Calculated properties

Crystal, System, Method, Result
second transition state in the aqueous cleavage of the Ge-S bond of Ge(OH)3-SGeH3 (a cluster model of sulfur-passivated germanium) by HF2⁻, "3 further explicit waters, etchant at 1 mol/L, associative path; at this point: Ge-S breaks", B3LYP-D4/C-PCM, Ge–S distance to the leaving group 3.206 Å; imag. freq. (abs. value) 66 1/cm
intermediate in the aqueous cleavage of the Ge-S bond of Ge(OH)3-SGeH3 (a cluster model of sulfur-passivated germanium) by F⁻, "3 further explicit waters, etchant at 1 mol/L, associative path; at this point: adduct", B3LYP-D4/C-PCM, Ge–S distance to the leaving group 2.247 Å; new Ge–F bond length 1.915 Å; angle subtended at the central atom by the added group and the leaving group 93 degrees
first transition state in the aqueous cleavage of the Ge-S bond of Ge(OH)3-SGeH3 (a cluster model of sulfur-passivated germanium) by HF2⁻, "3 further explicit waters, etchant at 1 mol/L, associative path; at this point: Ge-F forms", B3LYP-D4/C-PCM, Ge–S distance to the leaving group 2.224 Å; imag. freq. (abs. value) 90 1/cm; incipient Ge–F bond length 2.461 Å; entering group–reaction centre–leaving group angle 83 degrees
gaseous Ge(SH), name: (sulfanyl)germanium, ωB97X-D3(BJ), distance between Ge and S 2.196 Å